First-principles data

Experiment gives Sb (R-3m) a work function of 4.56 eV (approximate, photoelectric threshold).
Task: estimate the PBE result for the (11-20) surface of rhombohedral Sb (R-3m) (8.8 Å thin film).
Answer: workfunction 4.3 eV

Q: What does PBE give for the (010) surface of TiVSi4 (Amm2) (3.5 Å thin film)?
A: The workfunction is 4.6 eV.

Q: What does r²SCAN give for the (001) surface of Ta2TiC3 (Immm) (4.7 Å thin film)?
A: The workfunction is 4.1 eV.

As measured, In (tetragonal, In type, I4/mmm) has a work function of 4.08 eV.
Q: What does PBE give for the (10-11) surface of In (R-3m) (5.8 Å film)?
A: The workfunction is 4.0 eV.

Q: What does PBEsol give for the (001) surface of Ti2Pd3 (Cmcm) (4.6 Å thin film)?
A: The workfunction is 4.4 eV.

Task: estimate the PBEsol result for F substituting for O (site 3 of 4) in a sheet of CuGaO2 (25% F) (remark: doubtful).
Answer: workfunction 4.9 eV

Q: What does PBEsol give for the (11-20) surface of GeBiTe2 (R-3m) (8.3 Å thin film)?
A: The workfunction is 4.2 eV.

Task: estimate the PBEsol result for the (11-20) surface of NiAl3 (R-3m) (7.1 Å thin film).
Answer: workfunction 4.3 eV